Within r2SCAN, ZrTiNi4Si4 (Cmmm) is found to have a mean interatomic distance between titanium and its 16 nearest neighbouring atoms of 2.946 angstrom.
ScTiRh₄Ge₄ (Cmmm, #65) was studied in r2SCAN, where its mean interatomic distance between titanium and its 16 nearest neighbouring atoms equals 3.146 angstrom.